Computed values

We ran hybrid DFT (HSE06) on a defect pair of nitrogen replacing oxygen and nitrogen replacing oxygen (N_{O}–N_{O}) in cubic diindium trioxide (charge +1, spin 1/2, about C2 symmetry, nucleus: In with 4 O at 2.12 to 2.16 Å and 2 N at 2.22 Å, 2.22 Å from the atom with the most spin) (remark: the isotropic part lacks core polarization) and found that its smallest-magnitude principal value of the ¹¹⁵In hyperfine tensor is -397 MHz, its principal ¹¹⁵In hyperfine coupling constant of intermediate magnitude is -467 MHz and its A(¹¹⁵In) principal value (largest in magnitude) is -475 MHz.